DFT-PBEsol predicts that tetragonal Fe$_{5}$Ni$_{2}$PdPt$_{2}$ (No. 123) has a formation enthalpy of -0.1 eV per atom.
DFT-r2SCAN predicts that Zr3S (P6322) has a compression modulus of 116 GPa.
DFT (LDA) gives V2Ta4C3N3 (P3m1) a mean atomic volume of 10 Å3/atom.
DFT-PBEsol predicts that monoclinic AgCu$_{7}$ (No. 10) has a lattice parameter along the a axis of 4.444 angstrom, a lattice constant b of 2.603 angstrom, a c lattice constant of 8.514 angstrom, a density ρ of 9.488 g/cm³, a mean nearest-neighbour (NN) spacing of 2.519 angstrom and a lattice parameter β (conventional cell) of 100.8 deg.
DFT-r2SCAN gives Nb3V5Ni (Imm2) a calculated bandgap energy of 0.0 eV.
mBEEF gives tetragonal BeCN$_{2}$ (No. 122) a hole conductivity effective mass (directional harmonic mean) of 1.863 m_0.
AM05 predicts that tetragonal CCaRu (No. 129) has a mean atomic volume of 19 Å3/atom.
GFN1-xTB (tight binding) predicts that hexagonal SSeW (No. 187) ((0001) in-plane biaxial strain of -1%) (remark: doubtful: it relaxed to a cell whose proportions differ from the given one's by over 8%) has a hole conductivity effective mass (directional harmonic mean) of 1.173 m_0, an elastic strain energy of 2.541 meV per atom and an average of the two in-plane principal stresses (tension taken as positive) of -2.306 GPa.
DFT-PBEsol gives tetragonal Ca$_{2}$HfNbSe$_{6}$ (No. 123) (fixed Sr$_{2}$HfNbSe$_{6}$ cell) a DOS near E$_{F}$ (about ±0.2 eV) of 0.336 states/eV per atom.
r2SCAN+D3(BJ) gives tetragonal Bi$_{2}$CuLiO$_{2}$S$_{2}$ (No. 115) a density ρ of 7.676 g/cm³, a mean nearest-neighbour (NN) spacing of 2.342 angstrom, a lattice parameter along the a axis of 3.872 angstrom, a c lattice constant of 8.432 angstrom and a ⟨d⟩ from the Li site to its 8 NNs of 2.556 angstrom.
MACE-MPA-0 (machine-learned potential) predicts that tetragonal Co$_{6}$PtRh (No. 123) ((100) in-plane biaxial strain of -3%) has an elastic strain energy of 24.29 meV per atom and an average of the two in-plane principal stresses (tension taken as positive) of -11.16 GPa.
DFT-r2SCAN gives tetragonal ordered Hf$_{0.8}$Zr$_{0.2}$Ni (No. 123) a formation enthalpy of -0.4 eV per atom.
PET-MAD-S 1.6 (machine-learned potential) gives rhombohedral As$_{7}$BIn$_{6}$ (No. 160) (remark: without LO-TO splitting) a highest-frequency Γ mode without LO–TO splitting of 616 cm^-1.
DFT-r2SCAN predicts that trigonal IrLiMnO$_{6}$ (No. 163) (remark: doubtful) has a formation enthalpy of -1.3 eV per atom.
DFT-PBEsol predicts that tetragonal perovskite O$_{3}$SrZr has a min. optical phonon freq. at Γ (imag. as negative) of -88.12 cm^-1, an average high-frequency dielectric constant of 4.678, a n$_{avg}$ (long-wavelength limit, mean over directions) of 2.163 and a Δn (n$_{e}$ − n$_{o}$) of 0.034.
M06-SX predicts that tetragonal BGa$_{3}$P$_{4}$ (No. 121) (at 12 GPa) has a calculated minimum vertical band gap of 1.694 eV.